Calculated properties

1. Pd2AuTl (space group P42/mmc), at 4 GPa: r2SCAN meta-GGA volume 17.0 Å³/atom
2. Ti2Ru2In (space group P4/mbm, #127): PET-OMat-S (machine-learned potential) lowest zone-centre optic mode frequency (negative when imaginary) -75.75 cm⁻¹
3. Ca3HfSnO7 (space group I4mm, #107): G0W0+BSE refractive index at 589 nm including excitonic effects 2.034
4. Hf6SnSi (space group Pm-3, #200): HSE06 hybrid DFT volume 20.8 Å³/atom
5. Sc4SnGeSe2 (space group P2/m, #10): PET-OMAD-S (machine-learned potential) formation energy -1.22 eV atom⁻¹
6. Fe2AuPdNi4 (space group P4/mmm, #123): HSE06 hybrid DFT average DOS within approximately ±0.2 eV of the Fermi level 0.266 states/eV per atom, degree of spin polarisation around E_F -39.90 %, maximum spin magnetic moment on a single atom 3.562 μ_B
7. NaAu3ZrTe4 (space group P-42m, #111): r2SCAN meta-GGA formation energy -0.43 eV atom⁻¹
8. YScNb3C4 (space group Cm, #8), +2.4% biaxial strain in (001), no Poisson relaxation: DFT (PBEsol) computed band-gap energy 0.00 eV
9. Ti2SiCrC4 (space group P3m1, #156), lattice parameters set to Ti2SiMoC4 values: r2SCAN meta-GGA computed band-gap energy 0.00 eV
10. MgHfN2 (space group P3m1, #156): r2SCANh computed smallest direct gap 4.415 eV
11. Ca4SbBr5 (space group C2/m, #12), +3% [010] uniaxial strain, lateral dimensions fixed: HSE06 hybrid DFT computed band-gap energy 2.40 eV
12. PbCd2SnSe4 (space group C2, #5): DFT (PBEsol) volume 24.8 Å³/atom